Simulation summary

Compound; Case; Method; Shortest centre–ligand Mo–O bond distance [angstrom]; Center-to-ligand d_max(Mo–O) [angstrom]; Smallest O–Mo–O bond angle [deg]; Widest angle at molybdenum between two Mo–O bonds [deg]
gaseous Mo(acac)3⁻; triplet, anion of: tris(acetylacetonato)molybdenum; ωB97X-D3(BJ); 2.004; 2.167; 86; 178